Calculated properties

Q: What does HSE06 + spin-orbit coupling give for electrons in SnS2 [R-3m]?
A: The Seebeck coefficient at 300 K (doping 1e+18 per cm³) is -554 μV/K, the Seebeck coefficient at 300 K (doping 1e+19 per cm³) is -356 μV/K, the Seebeck coefficient at 300 K (doping 1e+20 per cm³) is -167 μV/K and the Seebeck coefficient at 300 K (doping 1e+21 per cm³) is -31 μV/K.

Q: What does r2SCAN + spin-orbit coupling give for electrons in C6H18O8P2Zn [C2/c]?
A: The Seebeck coefficient at 300 K (doping 1e+18 per cm³) is -558 μV/K, the Seebeck coefficient at 300 K (doping 1e+19 per cm³) is -361 μV/K, the Seebeck coefficient at 300 K (doping 1e+20 per cm³) is -168 μV/K and the Seebeck coefficient at 300 K (doping 1e+21 per cm³) is -26 μV/K.

Task: estimate the r2SCAN + spin-orbit coupling result for electrons as charge carriers in BaHf(AsO4)2 [C2/m].
Answer: Seebeck coefficient at 300 K (doping 1e+18 per cm³) -544 μV/K, Seebeck coefficient at 300 K (doping 1e+19 per cm³) -351 μV/K, Seebeck coefficient at 300 K (doping 1e+20 per cm³) -175 μV/K and Seebeck coefficient at 300 K (doping 1e+21 per cm³) -39 μV/K

Q: What does r2SCAN + spin-orbit coupling give for holes in ordered InAs0.875P0.125 [F-43m] (remark: The undoped crystal's own electrons and holes change the coefficient by 10 μV/K or more up to 10¹⁸ per cm³ at 300 K, up to 10¹⁹ at 600 K and up to 10¹⁹ at 900 K, and the second set's often at heavier doping and lower temperature too. Those values, of which some even have their sign reversed, hang on the gap, and on giving electrons and holes the same relaxation time. r2SCAN usually makes a gap too narrow. HSE06 gives these bands a gap of 0.47 eV)?
A: The Seebeck coefficient at 300 K (doping 1e+18 per cm³) is 407 μV/K, the Seebeck coefficient at 300 K (doping 1e+19 per cm³) is 255 μV/K, the Seebeck coefficient at 300 K (doping 1e+20 per cm³) is 104 μV/K and the Seebeck coefficient at 300 K (doping 1e+21 per cm³) is 42 μV/K.

Task: estimate the r2SCAN + spin-orbit coupling result for holes in anti-CdI2-type Ta2C (remark: The undoped crystal's own electrons and holes change the coefficient by 10 μV/K or more up to 10²¹ per cm³ at 300 K, up to 10²¹ at 600 K and up to 10²¹ at 900 K, and the second set's often at heavier doping and lower temperature too. Those values, of which some even have their sign reversed, hang on the overlap, and on giving electrons and holes the same relaxation time. r2SCAN can close a real gap. HSE06 gives these bands no gap).
Answer: Seebeck coefficient at 300 K (doping 1e+18 per cm³) -27 μV/K, Seebeck coefficient at 300 K (doping 1e+19 per cm³) -27 μV/K, Seebeck coefficient at 300 K (doping 1e+20 per cm³) -27 μV/K and Seebeck coefficient at 300 K (doping 1e+21 per cm³) -31 μV/K

Task: estimate the r2SCAN + spin-orbit coupling result for holes in SrZnSbF [P4/nmm] (remark: The undoped crystal's own electrons and holes change the coefficient by 10 μV/K or more up to 10¹⁹ per cm³ at 300 K, up to 10²⁰ at 600 K and up to 10²⁰ at 900 K, and the second set's often at heavier doping and lower temperature too. Those values, of which some even have their sign reversed, hang on the gap, and on giving electrons and holes the same relaxation time. r2SCAN usually makes a gap too narrow. HSE06 gives these bands a gap of 0.35 eV).
Answer: Seebeck coefficient at 300 K (doping 1e+18 per cm³) -41 μV/K, Seebeck coefficient at 300 K (doping 1e+19 per cm³) 3 μV/K, Seebeck coefficient at 300 K (doping 1e+20 per cm³) 92 μV/K and Seebeck coefficient at 300 K (doping 1e+21 per cm³) 42 μV/K

Task: estimate the r2SCAN + spin-orbit coupling result for holes in CuPSe4 [C2/c] (remark: The undoped crystal's own electrons and holes change the coefficient by 10 μV/K or more up to 10¹⁸ per cm³ at 600 K and up to 10²⁰ at 900 K, and the second set's often at heavier doping and lower temperature too. Those values, of which some even have their sign reversed, hang on the gap, and on giving electrons and holes the same relaxation time. r2SCAN usually makes a gap too narrow. HSE06 gives these bands a gap of 1.24 eV).
Answer: Seebeck coefficient at 300 K (doping 1e+18 per cm³) 668 μV/K, Seebeck coefficient at 300 K (doping 1e+19 per cm³) 470 μV/K, Seebeck coefficient at 300 K (doping 1e+20 per cm³) 278 μV/K and Seebeck coefficient at 300 K (doping 1e+21 per cm³) 108 μV/K

Q: What does r2SCAN + spin-orbit coupling give for holes in orthorhombic ZnSb [Pbca] (remark: The undoped crystal's own electrons and holes change the coefficient by 10 μV/K or more up to 10¹⁹ per cm³ at 600 K and up to 10¹⁹ at 900 K, and the second set's often at heavier doping and lower temperature too. Those values, of which some even have their sign reversed, hang on the gap, and on giving electrons and holes the same relaxation time. r2SCAN usually makes a gap too narrow. HSE06 gives these bands a gap of 0.57 eV)?
A: The Seebeck coefficient at 300 K (doping 1e+18 per cm³) is 363 μV/K, the Seebeck coefficient at 300 K (doping 1e+19 per cm³) is 178 μV/K and the Seebeck coefficient at 300 K (doping 1e+20 per cm³) is 55 μV/K.

Task: estimate the r2SCAN + spin-orbit coupling result for holes in Ge4SeS3 [Pm] (remark: The undoped crystal's own electrons and holes change the coefficient by 10 μV/K or more up to 10¹⁹ per cm³ at 900 K, and the second set's often at heavier doping and lower temperature too. Those values hang on the gap, and on giving electrons and holes the same relaxation time. r2SCAN usually makes a gap too narrow. HSE06 gives these bands a gap of 1.05 eV).
Answer: Seebeck coefficient at 300 K (doping 1e+18 per cm³) 506 μV/K, Seebeck coefficient at 300 K (doping 1e+19 per cm³) 314 μV/K, Seebeck coefficient at 300 K (doping 1e+20 per cm³) 154 μV/K and Seebeck coefficient at 300 K (doping 1e+21 per cm³) 67 μV/K

Q: What does r2SCAN + spin-orbit coupling give for electrons as charge carriers in Y2Zr8O19 [P-4m2]?
A: The Seebeck coefficient at 300 K (doping 1e+18 per cm³) is -440 μV/K, the Seebeck coefficient at 300 K (doping 1e+19 per cm³) is -242 μV/K and the Seebeck coefficient at 300 K (doping 1e+20 per cm³) is -63 μV/K.

Q: What does r2SCAN + spin-orbit coupling give for electrons in CaPd3Ti4O12 [Im-3] (remark: The undoped crystal's own electrons and holes change the coefficient by 10 μV/K or more up to 10¹⁸ per cm³ at 600 K and up to 10¹⁹ at 900 K, and the second set's often at heavier doping and lower temperature too. Those values hang on the gap, and on giving electrons and holes the same relaxation time. r2SCAN usually makes a gap too narrow. HSE06 gives these bands a gap of 2.12 eV)?
A: The Seebeck coefficient at 300 K (doping 1e+18 per cm³) is -664 μV/K, the Seebeck coefficient at 300 K (doping 1e+19 per cm³) is -467 μV/K, the Seebeck coefficient at 300 K (doping 1e+20 per cm³) is -277 μV/K and the Seebeck coefficient at 300 K (doping 1e+21 per cm³) is -122 μV/K.

Q: What does HSE06 + spin-orbit coupling give for holes in Mg2Al2Te2Se3 [P-3m1]?
A: The Seebeck coefficient at 300 K (doping 1e+18 per cm³) is 462 μV/K, the Seebeck coefficient at 300 K (doping 1e+19 per cm³) is 268 μV/K, the Seebeck coefficient at 300 K (doping 1e+20 per cm³) is 115 μV/K and the Seebeck coefficient at 300 K (doping 1e+21 per cm³) is 64 μV/K.

Task: estimate the HSE06 + spin-orbit coupling result for holes in pyrite-type PtBi2 [Pa-3].
Answer: Seebeck coefficient at 300 K (doping 1e+18 per cm³) 7 μV/K, Seebeck coefficient at 300 K (doping 1e+19 per cm³) 8 μV/K, Seebeck coefficient at 300 K (doping 1e+20 per cm³) 10 μV/K and Seebeck coefficient at 300 K (doping 1e+21 per cm³) 23 μV/K

Q: What does HSE06 + spin-orbit coupling give for electrons in 2H-YCuO2 [P63/mmc]?
A: The Seebeck coefficient at 300 K (doping 1e+18 per cm³) is -563 μV/K, the Seebeck coefficient at 300 K (doping 1e+19 per cm³) is -366 μV/K, the Seebeck coefficient at 300 K (doping 1e+20 per cm³) is -180 μV/K and the Seebeck coefficient at 300 K (doping 1e+21 per cm³) is -56 μV/K.

Task: estimate the HSE06 + spin-orbit coupling result for electrons as charge carriers in InAlTeO6 [P-31c].
Answer: Seebeck coefficient at 300 K (doping 1e+18 per cm³) -342 μV/K, Seebeck coefficient at 300 K (doping 1e+19 per cm³) -159 μV/K and Seebeck coefficient at 300 K (doping 1e+20 per cm³) -43 μV/K

Task: estimate the r2SCAN + spin-orbit coupling result for holes in chalcopyrite LiInTe2.
Answer: Seebeck coefficient at 300 K (doping 1e+18 per cm³) 472 μV/K, Seebeck coefficient at 300 K (doping 1e+19 per cm³) 285 μV/K, Seebeck coefficient at 300 K (doping 1e+20 per cm³) 132 μV/K and Seebeck coefficient at 300 K (doping 1e+21 per cm³) 40 μV/K